DFT results

monoclinic ZrO₂ (P2₁/c), complex of a silicon substitutional on zirconium and a germanium substitutional on zirconium, charge +1, spin 1/2, about C1 symmetry, nucleus: Zr with 7 O at 2.00 to 2.44 Å, 2.12 Å from the atom with the most spin
functional: DD-PBE0 on HSE06 geometries
remark: the isotropic part lacks core polarization
⁹¹Zr dipolar hyperfine term T (A∥ = a_iso + 2T): 0.71 MHz